Computed values

the gas-phase insertion InF3 + SiF2 → In(SiF3)F2 by ωB97X-D3(BJ) → product In-F distance for the bond that was broken 3.39 Å, Mayer bond order between the formerly bonded In and F atoms in the product 0.00, In-Si distance in the product (new bond) 2.51 Å, product Mayer bond order for the newly created In–Si bond 0.91, Si-F distance in the product (new bond) 1.58 Å, product Mayer bond order for the newly created Si–F bond 1.18
reaction Ti(CH3)2Cp2(g) + 5 Al(CH3)3(g) + 17/2 H2(g) → Al3Ti(s) + 2 AlCp(g) + 17 CH4(g) by r²SCAN+rVV10//rev-vdW-DF2 (remark: this method missed its lab check, putting depositions too far uphill) → ΔE$_{rxn}$ (electronic) -9.91 eV, reaction Gibbs energy at 200 °C with all gaseous species at partial pressures of 1 bar -10.06 eV, reaction Gibbs energy at 300 °C with all gaseous species at partial pressures of 1 bar -10.35 eV, reaction Gibbs energy at 400 °C with all gaseous species at partial pressures of 1 bar -10.59 eV
h-BN in P6$_3$/mmc, defect pair of a missing boron atom and a silicon substitutional on boron, at the measured lattice, charge -2, atom: N with 2 B at 1.42 to 1.59 Å and 1 Si at 1.64 Å, part of the defect by r²SCAN ΔSCF (remark: such values missed their lab check) → N 1s binding energy shift with respect to the pristine bulk -2.74 eV, initial-state contribution to the N 1s core-level shift relative to the perfect crystal -2.61 eV, final-state term of the N 1s CLS (referenced to the defect-free bulk) -0.13 eV
an O vacancy near the interface of amorphous ZrO2 on amorphous Al2O3, 5.4 Å into the amorphous ZrO2 from interface 1, total charge 0, reaction: the O vacancy + H2 → 2 H on its cations by RPBE (remark: one path at one site in one model; the H2 is bound to the site; a doubtful saddle; no saddle lies above both ends; more than one step, with one saddle converged; not checked against measurements) → energy at the top of the minimum-energy path relative to the unreacted neutral site and isolated H$_2$ 0.42 eV
HfO$_2$(001) (monoclinic, hydroxylated, bridging OH at 7.6 nm⁻²), O atom (bonded to C, and to Hf of the surface) of intact adsorbed HCOOH, adsorbate coverage of 0.95 per nm² by r²SCAN+rVV10 (remark: at best metastable, as a reacted form is lower) → O–C bond length 1.24 Å, oxygen–hafnium bond distance to the surface 2.32 Å, perpendicular height above the outermost heavy atom of the adsorbate-free substrate 0.9 Å
dissociation of adsorbed Si$_3$H$_8$ into SiH$_3$SiH$_2$SiH$_2$* and H* on Si-terminated CoSi$_2$(111) bearing 6.3 CH$_2$CHCH$_2$ per nm², surface cell area 1.12 nm² by RPBE//rev-vdW-DF2 (remark: the surface itself rearranges; the barrier may be too high, as the path starts above the reactants' lowest state; the layer rearranges into a higher form than its reference, and a lower one may exist; the search may have missed a lower arrangement of the layer; a lower path may have been missed; only an estimate, as no saddle converged; the reactant is unbound in this method, so this means little; the top lies below the separated reactants or products) → E$_{TS}$ − E$_{IS}$, with the adsorbed reactant as initial state 1.83 eV
gas-phase dissociative ionization e⁻ + Hf(OMe)4(OMe2) → Hf(OMe)4 + Me2O⁺ + 2 e⁻ by ωB97M-V//ωB97X-D3(BJ) (remark: not checked against measurements) → thermochemical onset at 0 K 10.24 eV
Zn on Si's site near the interface of pseudomorphic Si0.75Ge0.25 on Si(001), 2.0 Å into the Si from interface 1, at a site bonded to 4 Si, Fermi level at the VBM of Si0.75Ge0.25, against hcp Zn and Si by r2SCAN meta-GGA (remark: one site in one model; a charge may be bound only by the small cell; not checked against measurements) → E$_f$ (q = +1) 2.18 eV
bare hexagonal La2O3(0001), etch step HBr(g) → Br (on 2 La) + H (on 1 O), with the surface's La-O formed (HBr splitting its H-Br bond, starting over La and O), 1.20 nm² cell by r²SCAN+rVV10 (remark: not checked against measurements) → pre-reaction adsorption energy, negative for a bound state -0.32 eV, reaction energy relative to the separated reactants -2.11 eV
diamond (C), gold at a substitutional site, charge -2, spin 1/2, about Cs symmetry, nucleus: C with 4 C at 1.52 to 1.55 Å, 2.32 Å from the atom with the most spin by r²SCAN on HSE06 geometries (remark: in a test radical the isotropic part was over 25% off the all-electron value) → A$_{iso}$(¹³C) 31.9 MHz, dipolar ¹³C hyperfine coupling constant T (A∥ = a$_{iso}$ + 2T) 2.82 MHz
HfZrO$_4$ in Pc, defect pair of the hydrogen interstitial and a magnesium substitutional on hafnium, polar orthorhombic phase, Hf and Zr in alternate (001) planes, charge 0, spin 1/2, about C1 symmetry, nucleus: O with 2 Zr at 2.05 to 2.14 Å and 1 Hf at 2.15 Å, 2.78 Å from the atom with the most spin by HSE06 hybrid DFT (remark: this charge is never the stable one) → p-orbital spin population in the atom's PAW sphere 0.020 electrons
reaction CoCp(CO)2* → Co(cyclo[CCHCHCHCH])(CO)2* + H* on Co/Si-terminated CoSi(100) precovered with 6.4 Cl per nm², surface cell area 1.56 nm² by harmonic transition-state theory on RPBE//rev-vdW-DF2 (remark: the surface itself rearranges; the layer rearranges into a higher form than its reference, and a lower one may exist; may be too fast, as any rise to the separated fragments isn't counted; the reactant is unbound in this method, so this means little) → log10(k$_1$/s⁻¹), forward step, T = 200 °C 3.4, log10(k$_1$/s⁻¹), forward step, T = 300 °C 5.0, log10(k$_1$/s⁻¹), forward step, T = 400 °C 6.2
β-Ga2O3 (C2/m) with Ta on 8.33% of the Ga sites (3.2×10²¹ cm⁻³), periodic array of neutral dopants, site beside 6 O, at the undoped r2SCAN lattice, site symmetry m, no spin-orbit coupling by r2SCAN meta-GGA (remark: not checked against measurements; dopant states pin the Fermi level, so the carrier count is an estimate) → average energy above E$_V$ of the second-lowest majority-spin Ta d-derived level in the CB 4.86 eV, onset of the second-lowest majority-spin Ta d-derived conduction-band level above the VBM 4.46 eV, top of the next-to-lowest majority-spin-channel Ta d band inside the conduction band, referenced to the VBM 5.14 eV, occupation of the second-lowest majority-spin Ta d level in the CB 17 %, Ta site projection of the second-lowest spin-majority Ta d-derived conduction-band state 70 %
GaN(10-10) with NH$_2$ and H coadsorbed on all surface Ga and N sites, respectively (one per site), reaction N-H* + Ti(NMe2)4 → N-Ti(NMe2)3* + HNMe2 (first ligand exchange), 0.99 nm² supercell by r²SCAN+rVV10 (remark: not checked against measurements; includes a rearrangement after desorption) → energy of desorption of the volatile reaction product -0.13 eV
orthorhombic ZrSi$_2$ in Cmcm, osmium hopping between interstitial positions, axis convention c < a < b by RPBE on r²SCAN geometries (remark: not checked against measurements) → activation energy for migration in the [100] direction 3.59 eV, upper-bound migration barrier for diffusion in the (010) plane 3.61 eV, upper bound on the barrier to 3D long-range migration, E$_m$ 5.88 eV, transition-state solution energy of Os, highest saddle, vs. elemental bulk Os 3.38 eV
hydroxylated α-Al2O3(0001), with 15.3 bridging OH per nm², band of the O-H stretch of hydrogen-bonded OH bonded to two Al (2 modes per cell) at the reacting site before the step O-H* + (O)2HfCl2* → (O)3HfCl* + HCl (earlier: HfCl4 binds at O-H and loses Cl as HCl, then the grafted group loses Cl as HCl to another O-H), 1.4 nm² cell by rev-vdW-DF2 (remark: not checked against measurements) → out-of-plane IR intensity per cell 99 km/mol